crystal; space group; theory; result
PtNiCu2; I-4m2, No. 119; PET-OMat-S (machine-learned potential); "shear modulus (Hill average) 62.20 GPa; Young's modulus (Hill average) 167.4 GPa; elastic constant C11 230.1 GPa; elastic constant C12 153.2 GPa; elastic constant C13 158.3 GPa; elastic constant C33 228.5 GPa"
Ga5SbAs2Se3; Pmm2; HSE06; "shear modulus (Hill average) 27.03 GPa; Young's modulus (Hill average) 67.77 GPa; energy of mixing from Ga5As3Se3 and Ga5Sb3Se3 in the Pmm2 structure 10.42 meV/atom; Poisson's ratio (Hill average) 0.254; longitudinal speed of sound in a polycrystal 4.011 km/s; transverse speed of sound in a polycrystal 2.305 km/s"
Sr3SiO; Imma; MACE-MPA-0 (machine-learned potential); "shear modulus (Hill average) 31.84 GPa; Young's modulus (Hill average) 78.86 GPa; Poisson's ratio (Hill average) 0.238; longitudinal speed of sound in a polycrystal 4.823 km/s; transverse speed of sound in a polycrystal 2.827 km/s; elastic Debye temperature 316.7 K"
Mo2S2TeSe; Imm2, No. 44; PET-MAD-S 1.6 (machine-learned potential); "shear modulus (Hill average) 15.72 GPa; Young's modulus (Hill average) 43.27 GPa; highest zone-centre vibration of the computed cell 403.9 cm⁻¹; Poisson's ratio (Hill average) 0.377; longitudinal speed of sound in a polycrystal 3.602 km/s; transverse speed of sound in a polycrystal 1.603 km/s"
MgCu2SnSe4; P-42m, No. 111; HSE06; "shear modulus (Hill average) 22.64 GPa; Young's modulus (Hill average) 59.84 GPa; elastic constant C11 75.07 GPa; elastic constant C12 48.45 GPa; elastic constant C13 45.82 GPa; elastic constant C33 73.12 GPa"
NaLi2Ca6N3Se3; C2/m, No. 12; PET-OMAD-S (machine-learned potential); "shear modulus (Hill average) 48.25 GPa; Young's modulus (Hill average) 113.6 GPa; highest zone-centre vibration of the computed cell 585.8 cm⁻¹; energy of mixing from LiCa2NSe and NaCa2NSe in the P4/mmm structure -2.212 meV/atom; Poisson's ratio (Hill average) 0.177; longitudinal speed of sound in a polycrystal 6.090 km/s"
Cs3KAg4F12; P422, No. 89; SevenNet-l3i5 (machine-learned potential); "shear modulus (Hill average) 8.74 GPa; Young's modulus (Hill average) 23.30 GPa; highest zone-centre vibration of the computed cell 365.6 cm⁻¹; energy of mixing from CsAgF3 and KAgF3 in the I4/mcm structure 0.944 meV/atom; Poisson's ratio (Hill average) 0.333; longitudinal speed of sound in a polycrystal 2.634 km/s"
Hf2Ni2GaBi; I-42d; SevenNet-l3i5 (machine-learned potential); "shear modulus (Hill average) 35.98 GPa; Young's modulus (Hill average) 98.79 GPa; elastic constant C11 195.7 GPa; elastic constant C12 95.91 GPa; elastic constant C13 96.79 GPa; elastic constant C33 196.8 GPa"